[r²SCAN] Lu4GaTe3 (No. 13): total magnetic moment per atom = 0.00 μB/atom
[r²SCAN] Pd9Zn9Si2 (P2/m): total magnetic moment per atom = 0.00 μB/atom
[r²SCAN] Ta3MoNi2N (No. 227): total magnetic moment per atom = 0.00 μB/atom
[r²SCAN+D4] Al4SbSiTe3 (No. 156): total magnetic moment per atom = 0.00 μB/atom
[r²SCAN] ZrOsP (P-62m): total magnetic moment per atom = 0.00 μB/atom
[r²SCAN] NaAg3HfTe4 (No. 215): total magnetic moment per atom = 0.00 μB/atom
[r²SCANh] Os2Te3Se (No. 4): total magnetic moment per atom = 0.00 μB/atom
[r²SCAN+rVV10] CsBaCa2Sb2 (No. 129) (remark: the magnetic order is undecided): total magnetic moment per atom = 0.16 μB/atom
[r²SCAN+rVV10] Ni2Zn3Sn (Fd-3m): total magnetic moment per atom = 0.00 μB/atom
[r²SCAN] Y2MoO6 (P2/c): total magnetic moment per atom = 0.00 μB/atom
[r²SCAN] BaNb2Al20 (No. 227): total magnetic moment per atom = 0.00 μB/atom
[r²SCAN+rVV10] TiTa2Si6 (No. 63): total magnetic moment per atom = 0.00 μB/atom
[r²SCAN] MnFe2Al3 (No. 47): total magnetic moment per atom = 0.00 μB/atom
[HSE] MgPt2Al2 (No. 164): total magnetic moment per atom = 0.00 μB/atom
[r²SCAN] Cu5FeS4 (No. 160): total magnetic moment per atom = 0.00 μB/atom
[r²SCAN] Tm2CuAl (No. 123) (remark: 4f moments left out): total magnetic moment per atom = 0.00 μB/atom
[r²SCAN+rVV10] BaGa4Se7 (Pmn21): total magnetic moment per atom = 0.00 μB/atom
[r²SCAN+rVV10] CuH2S4 (No. 12): total magnetic moment per atom = 0.00 μB/atom
[r²SCAN] La4Ga2O (No. 139): total magnetic moment per atom = 0.00 μB/atom
[r²SCAN+D4] Sc3Bi2N2 (No. 166): total magnetic moment per atom = 0.00 μB/atom
[GGA-PBEsol] Re4CN (No. 187): total magnetic moment per atom = 0.00 μB/atom
[r²SCAN+rVV10] ErNb4Se8 (P-6m2) (remark: 4f moments left out): total magnetic moment per atom = 0.00 μB/atom
[r²SCAN] Ni2RhGe3 (No. 65): total magnetic moment per atom = 0.00 μB/atom
[r²SCAN] Sc2GaAlTe6 (No. 8): total magnetic moment per atom = 0.00 μB/atom